[DFT-PBEsol] zirconium molybdenum silicide (ZrMoSi4) [P2, monoclinic], +1.6% biaxial strain in the (010) plane, other dimensions held: computed E_gap = 0.00 eV
[PW91] α-NaFeO2-type LiNiO2, +1.5% biaxial strain in the (0001) plane (remark: doubtful: the average over energy may be far from the value at the Fermi level itself, and can even change the other way): electronic density of states near the Fermi level (within about 0.2 eV) = 0.594 states/eV per atom
[SCAN] hafnium oxide (HfO2) [Pbcn, orthorhombic] (remark: doubtful: it includes the strain energy of another functional's geometry): E_f = -3.90 eV per atom; vs observed: HfO2 (phase not stated): formation enthalpy = -1113.7 kJ/mol
[DFT (LDA)] europium copper phosphide (EuCuP) [P63/mmc, hexagonal] (remark: doubtful): electronic density of states near the Fermi level (within about 0.2 eV) = 1.022 states/eV per atom, electron spin polarization in an energy window around EF = 84.71 %
[DFT-PBE] gallium aluminum oxide (Ga3AlO6) [R3, rhombohedral]: effective mass of electrons = 0.26 m0
[HSE06@PBE] hafnium zirconium tin sulfide (HfZrSn2S8) [C2/m, monoclinic]: computed direct gap Eg,dir = 1.206 eV
[DFT (r2SCAN)] NiAs-type CrSb, started as P63/mmc: net spin moment = 1.54 μB per atom
[DFT (r2SCAN)] tungsten molybdenum oxide (WMoO6), 2D sheet, +1% biaxial strain in its plane: effective mass of electrons = 0.62 m0